one additional F atom incorporated in an amorphous TaC matrix (in one cell, at the highest saddle of the easiest endless path, with nearby atoms Ta 1.97, Ta 2.12, C 2.15 Å away, without zero-point energy) was studied in PBEsol on rescaled r2SCAN geometries (remark: not checked against measurements; a site's energy may be too low, if the glass itself settled; a most stable site has a host atom moved to another place, and a lower one may have been missed; an unconverged hop may be higher; for H in metallic glasses such barriers are mostly above the measured ones; a learned potential made the glass), where its activation energy for diffusion equals 3.74 eV.
Al on Si's site next to As on Si's site in α-quartz SiO2 (P3221) (net spin 1 μB at charge +1 and 0 μB at charge 0) was studied in HSE06 (remark: such energies were too low in their lab check), where its vertical emission energy for recombination of a conduction band electron with the defect in charge state +1 equals 6.08 eV and its vertical photoionization energy for hole emission from charge state +1 equals 1.74 eV.